* MgHfIrAl (space group F-43m, no. 216): PBEsol mean electron mass 1.21 electron masses
* Be4Br6ICl (space group P1, no. 1): PBEsol+D3 mean electron mass 0.31 electron masses
* Y2W2S9 (space group P-1, no. 2): PBEsol mean electron mass 0.60 electron masses
* LaMgAsO (space group P4/nmm, no. 129): r2SCAN+rVV10 mean electron mass 0.42 electron masses
* Na2MgC2O6 (space group R-3m, no. 166): PBEsol mean electron mass 0.85 electron masses
* K2PdSe2 (space group Cmc21): BLYP mean electron mass 0.65 electron masses
* Zn2HgSeTe2 (space group Cm): HSE12s mean electron mass 0.09 electron masses
* Na4Br3I (space group Pm-3m, no. 221): PBEsol mean electron mass 0.30 electron masses
* Zn6SnO8 (space group Fm-3m, no. 225): r2SCAN mean electron mass 0.23 electron masses
* SrInGaSe4 (space group I222, no. 23): r2SCAN (remark: doubtful) mean electron mass 0.37 electron masses
* AgScS2 (space group P3m1): LDA mean electron mass 0.76 electron masses
* SrSiP2 (space group I-42d, no. 122): PBEsol mean electron mass 0.48 electron masses
* MgCd2HgSe4 (space group I-42m): GLLB-SC mean electron mass 0.12 electron masses
* Cs2Pb2I5Br (space group Amm2, no. 38): BEEF-vdW mean electron mass 0.22 electron masses
* Al4S4TeSe (space group Cm, no. 8): HLE17 mean electron mass 1.12 electron masses
* BiInSb2S6 (space group R3m): rVV10 mean electron mass 0.21 electron masses
* KHf2N3 (space group P-3m1): LDA mean electron mass 0.53 electron masses
* Ag2CdTiSe2Te2 (space group Fmm2, no. 42): HSE06 (remark: doubtful) mean electron mass 0.83 electron masses
* GaAl4N5 (space group I-4, no. 82): LDA (remark: doubtful) mean electron mass 0.37 electron masses
* Pb2Zn3CdO6 (space group C2, no. 5): PBEsol+D3(BJ) mean electron mass 1.00 electron masses
* Al2Si2S3O3 (space group P1): r2SCAN (remark: doubtful) mean electron mass 0.55 electron masses
* Ge7Si3 (space group R3m, no. 160): r2SCAN+SOC mean electron mass 0.23 electron masses
* AlAgSeS (space group P3m1): r2SCAN mean electron mass 0.17 electron masses
* NaAlO2 (space group P6_3/mmc, no. 194): PBEsol mean electron mass 0.35 electron masses
* Zn6SSe2Te3 (space group Pm): LDA mean electron mass 0.10 electron masses
* Sr2AuP (space group R-3m): mTASK mean electron mass 0.36 electron masses
* AgCuCdSnSe2S2 (space group P1, no. 1): HSE06 mean electron mass 0.12 electron masses
* RbScGeCl6 (space group P312): PBEsol (remark: doubtful) mean electron mass 8.45 electron masses
* Ca3ZnO4 (space group Cmmm, no. 65): optB88-vdW mean electron mass 0.34 electron masses
* Sc2InAl3N6 (space group Pm, no. 6): PBEsol mean electron mass 0.42 electron masses
* CsSbS2 (space group R-3m): r2SCAN mean electron mass 0.26 electron masses
* SrPdO3 (space group C2/m, no. 12): vdW-DF (remark: doubtful) mean electron mass 1.57 electron masses